First-principles data

Within MACE-MPA-0 (machine-learned potential), lanthanum aluminum hafnium oxide (La₃Al₁₅Hf₅O₃₇) (space group Cc, No. 9) is found to have a lowest optical phonon at the zone centre (negative if imaginary) of 53.46 cm⁻¹.
Within rev-vdW-DF2, Al2SeS (space group P-6m2) is found to have a lowest optical phonon at the zone centre (negative if imaginary) of 25.25 cm⁻¹.